Calculated properties

r2SCAN with HSE06 band edges run on zinc-blende CdS (F-43m), F on S's site, in the growth that favours it most, with chemical potentials relative to the elements of -3.75 eV for F and -1.61 eV for S (remark: not checked against measurements) finished: defect formation energy at the valence band maximum (q = +1) = -0.70 eV, defect formation energy at the valence band maximum (q = -1) = 3.59 eV, midgap formation energy = 0.35 eV
r2SCAN with HSE06 band edges run on monoclinic hafnium oxide, interstitial manganese atom, under the most favourable growth conditions for the dopant, Δμ_Mn = 0 eV relative to the elemental phase (remark: a lower state may be missing; not checked against measurements) finished: defect formation energy at the valence band maximum (q = +2) = -4.44 eV, defect formation energy at the valence band maximum (q = +1) = -0.51 eV, defect formation energy at the valence band maximum (q = 0) = 4.16 eV, defect formation energy at the valence band maximum (q = -1) = 8.86 eV, defect formation energy at the valence band maximum (q = -2) = 14.20 eV, defect formation energy at the valence band maximum (q = -3) = 19.95 eV
r2SCAN with HSE06 band edges run on 4H-SiC (P63mc), Pb on C's site, on the 2b site with 4 Si neighbours at a mean 1.88 Å, in the growth that favours it most, with chemical potentials relative to the elements of 0 eV for Pb and -0.59 eV for C (remark: not converged with the cell's size; the defect may not keep this charge in a larger cell; not checked against measurements) finished: defect formation energy at the valence band maximum (q = -1) = 12.72 eV, defect formation energy at the valence band maximum (q = -2) = 16.46 eV
r2SCAN with HSE06 band edges run on B3 aluminum phosphide, interstitial arsenic atom, under the most favourable growth conditions for the dopant, Δμ_As = 0 eV relative to the elemental phase (remark: a lower state may be missing; the guest may have taken a host atom's site; an unsure finite-size correction; not checked against measurements) finished: defect formation energy at the valence band maximum (q = +3) = 1.92 eV
r2SCAN+rVV10 with HSE06 band edges run on 2H-molybdenum disulfide (P63/mmc), germanium at the molybdenum position, dopant-favourable growth limit, (Δμ_Ge, Δμ_Mo) = (0, -1.78) eV with respect to the elements (remark: not checked against measurements) finished: defect formation energy at the valence band maximum (q = +1) = 3.91 eV, defect formation energy at the valence band maximum (q = 0) = 3.59 eV, defect formation energy at the valence band maximum (q = -1) = 3.95 eV, defect formation energy at the valence band maximum (q = -2) = 4.81 eV, midgap formation energy = 3.21 eV
r2SCAN with HSE06 band edges run on boron carbide (B4C) (Cm), interstitial silicon atom, under the most favourable growth conditions for the dopant, Δμ_Si = -0.08 eV relative to the elemental phase (remark: a lower state may be missing; an unsure finite-size correction; not checked against measurements) finished: defect formation energy at the valence band maximum (q = +4) = 2.74 eV, defect formation energy at the valence band maximum (q = +3) = 3.94 eV, defect formation energy at the valence band maximum (q = +2) = 4.32 eV
r2SCAN+rVV10 with HSE06 band edges run on h-boron nitride (P63/mmc), interstitial palladium atom, under the most favourable growth conditions for the dopant, Δμ_Pd = 0 eV relative to the elemental phase (remark: a lower state may be missing; not checked against measurements) finished: defect formation energy at the valence band maximum (q = +1) = 1.56 eV, defect formation energy at the valence band maximum (q = 0) = 3.09 eV, defect formation energy at the valence band maximum (q = -1) = 8.36 eV, defect formation energy at the valence band maximum (q = -2) = 13.14 eV, midgap formation energy = 3.09 eV
r2SCAN+rVV10 with HSE06 band edges run on Ge4Se3S (P-1), arsenic at the germanium position, an ordered alloy, on the 2i site with 1 S + 2 Se neighbours at a mean 2.53 Å, in the growth that favours it most, with chemical potentials relative to the elements of -0.16 eV for As and 0 eV for Ge (remark: not checked against measurements) finished: defect formation energy at the valence band maximum (q = +1) = 0.34 eV, defect formation energy at the valence band maximum (q = 0) = 1.38 eV, defect formation energy at the valence band maximum (q = -1) = 2.10 eV, midgap formation energy = 1.07 eV
r2SCAN with HSE06 band edges run on tetragonal zirconia, boron at the zirconium position, Δμ_B = 0 eV, Δμ_Zr = 0 eV, relative to the elemental phases (remark: not checked against measurements) finished: defect formation energy at the valence band maximum (q = +3) = 2.40 eV, defect formation energy at the valence band maximum (q = +2) = 4.06 eV, defect formation energy at the valence band maximum (q = +1) = 5.83 eV, defect formation energy at the valence band maximum (q = -1) = 8.88 eV, midgap formation energy = 6.02 eV
HSE06 hybrid DFT run on α-Al2O3 (R-3c), B on Al's site, with the pure elements as reservoirs (remark: not checked against measurements) finished: defect formation energy at the valence band maximum (q = -2) = 17.49 eV
r2SCAN with HSE06 band edges run on rutile TiO2 (P42/mnm), K on Ti's site, in the growth that favours it most, with chemical potentials relative to the elements of -3.1 eV for K and -7.76 eV for Ti (remark: not converged with the cell's size; not checked against measurements) finished: defect formation energy at the valence band maximum (q = +1) = 6.40 eV, defect formation energy at the valence band maximum (q = 0) = 7.39 eV, defect formation energy at the valence band maximum (q = -1) = 7.50 eV, defect formation energy at the valence band maximum (q = -3) = 9.55 eV, midgap formation energy = 4.48 eV
HSE06 hybrid DFT run on zincblende GeSi, calcium at the silicon position, chemical potentials referenced to the elemental phases (remark: not converged with the cell's size; not checked against measurements) finished: defect formation energy at the valence band maximum (q = +1) = 2.41 eV, defect formation energy at the valence band maximum (q = 0) = 2.62 eV
r2SCAN with HSE06 band edges run on ferroelectric lithium tantalate (R3c), interstitial nitrogen atom, under the most favourable growth conditions for the dopant, Δμ_N = -1.03 eV relative to the elemental phase (remark: a lower state may be missing; not checked against measurements) finished: defect formation energy at the valence band maximum (q = +3) = -1.69 eV, defect formation energy at the valence band maximum (q = +2) = 0.47 eV, defect formation energy at the valence band maximum (q = +1) = 3.11 eV, defect formation energy at the valence band maximum (q = 0) = 5.45 eV, defect formation energy at the valence band maximum (q = -1) = 8.75 eV, defect formation energy at the valence band maximum (q = -2) = 13.11 eV
r2SCAN with HSE06 band edges run on A-lanthanum oxide, hafnium at the lanthanum position, dopant-favourable growth limit, (Δμ_Hf, Δμ_La) = (-0.01, -0.23) eV with respect to the elements (remark: not checked against measurements) finished: defect formation energy at the valence band maximum (q = +1) = -3.06 eV, midgap formation energy = -0.42 eV
HSE06 hybrid DFT run on alpha-aluminum fluoride (R-3c), interstitial tantalum atom, chemical potentials referenced to the elemental phases (remark: a lower state may be missing; a hybrid suits this metal reservoir poorly; not checked against measurements) finished: defect formation energy at the valence band maximum (q = 0) = 9.87 eV, defect formation energy at the valence band maximum (q = -1) = 19.00 eV, defect formation energy at the valence band maximum (q = -2) = 28.25 eV
r2SCAN with HSE06 band edges run on zinc oxide (ZnO), chromium at the zinc position, dopant-favourable growth limit, (Δμ_Cr, Δμ_Zn) = (-1.46, 0) eV with respect to the elements (remark: a lower state may be missing; an unsure finite-size correction; not checked against measurements) finished: defect formation energy at the valence band maximum (q = +4) = -1.75 eV